Computed values

HISS run on interstitially incorporated N2 molecule in amorphous indium-gallium oxide (In:Ga molar ratio of 1:5), average over sites adjacent to voids (remark: a learned potential made the glass; not checked against measurements; a lower hop is often missed; one hop doesn't show how mobile it is) finished: lowest activation barrier ΔE‡ for single-step N2 migration (charge 0) = 2.07 eV
r²SCAN run on fluorine interstitial (F_i) in amorphous In-Zn oxide with In:Zn = 1:3, mean across sites (remark: a learned potential made the glass; not checked against measurements; a lower hop is often missed; one hop doesn't show how mobile it is) finished: lowest F hopping barrier, q = -1 = 0.81 eV
HSE06 (relaxed in HSE06) run on hydrogen interstitial (H_i) in amorphous In-Al oxide with In:Al = 2:1, mean across sites (remark: a learned potential made the glass; not checked against measurements) finished: lowest single-hop barrier for proton transfer to another O, charge +1 = 0.68 eV
r²SCAN run on H interstitial in amorphous In-Ga-Sn-Zn-O with atomic ratio In:Ga:Sn:Zn = 2:1:1:2, mean across sites (remark: a learned potential made the glass; not checked against measurements) finished: lowest single-hop barrier for proton transfer to another O, charge +1 = 0.72 eV